Calculated properties

According to LDA, ZnGeSe2 in P3m1, No. 156 has a formation energy of -0.40 eV per atom.
At the SevenNet-0 (machine-learned potential) level, AgZn2AlO4 in I-42m shows a formation energy of -1.64 eV per atom.
At the r2SCAN level, YZrTe in P4/nmm shows a formation energy of -0.98 eV per atom.
According to PBEsol, Zr2ZnAl in Pmmm, No. 47 has a formation energy of -0.37 eV per atom.
At the r²SCAN+D3(BJ)+SOC level, Mg3AgZn2 in P4/mmm shows a formation energy of -0.12 eV per atom.
According to r2SCAN, RbSnSb in R3m, No. 160 has a formation energy of -0.43 eV per atom.
At the LDA level, RbKO2 in C2/c, No. 15 (remark: doubtful: it includes the strain energy of another functional's geometry) shows a formation energy of -1.34 eV per atom.
At the HSE06 level, MgCd3S2Se2 in Pm, No. 6 shows a formation energy of -0.94 eV per atom.
According to MACE-MPA-0 (machine-learned potential), Ru2IrNi in Pmm2, No. 25 has a formation energy of 0.05 eV per atom.
At the SevenNet-0 (machine-learned potential) level, YSeF in P63mc, No. 186 shows a formation energy of -2.79 eV per atom.
At the r²SCAN+D3(BJ)-ATM level, ScAuF4 in P4/mmm, No. 123 shows a formation energy of -2.85 eV per atom.
According to vdW-DF2, Ge2BiNbO6 in R3, No. 146 has a formation energy of -1.91 eV per atom.
According to SevenNet-l3i5 (machine-learned potential), KPS3 in Immm has a formation energy of -0.69 eV per atom.
At the PET-MAD-S 1.6 (machine-learned potential) level, FrRbAg2Te2 in P-3m1 shows a formation energy of -0.75 eV per atom.
According to r²SCAN-L, TiNbGa2 in P4/mmm, No. 123 (remark: doubtful: it includes the strain energy of another functional's geometry) has a formation energy of -0.39 eV per atom.
At the HSE06 level, Na4Zn in I4/mmm, No. 139 shows a formation energy of 0.07 eV per atom.
According to r2SCAN, PtNi3Al4 in Cmmm, No. 65 has a formation energy of -0.76 eV per atom.
At the MS0 level, BaBiO3 in R3, No. 146 shows a formation energy of -1.88 eV per atom.
At the LDA level, Ti2SSe3 in P-1, No. 2 (remark: doubtful: it includes the strain energy of another functional's geometry) shows a formation energy of -1.19 eV per atom.
At the PBEsol level, Cu2ZrSeS2 in Cm, No. 8 shows a formation energy of -0.87 eV per atom.
According to PBEsol, Ba2CN2BrI in Cm has a formation energy of -1.44 eV per atom.
At the HSE06+D3(BJ) level, InGaO2 in P3m1, No. 156 shows a formation energy of -1.25 eV per atom.
According to PET-OMAD-S (machine-learned potential), AlB4P3As2 in R3m, No. 160 has a formation energy of -0.18 eV per atom.
According to r2SCAN, HfSiCSn in R3m, No. 160 has a formation energy of 0.52 eV per atom.